DFT results

Compound, Space group, Case, Theory, Remark, Result
Cs6Li9S2Br13, Cm, close pair, HSE06, -, calculated widest gap near the Fermi level 3.811 eV; calculated gap between filled and empty levels 3.811 eV; interaction energy of the pair (negative for attraction) -2.154 eV
Sr4GeS5, I4, -, HSE06, doubtful: the cell's symmetry or starting geometry may have kept it from a lower structure, calculated widest gap near the Fermi level 3.216 eV; calculated gap between filled and empty levels 3.216 eV
Ba2TlNbO6, "R-3, No. 148", "neutral vacancy on the O sublattice (VO), simulation box of 30 atoms", HSE06, -, calculated widest gap near the Fermi level 2.960 eV; calculated gap between filled and empty levels 2.960 eV
Bi2S2Te, "R3m, No. 160", "Sb substitutional on Bi (SbBi) (next to 3 S and 3 Te), 1/14 substitution", HSE06+D3(BJ), -, calculated widest gap near the Fermi level 1.251 eV; calculated gap between filled and empty levels 1.251 eV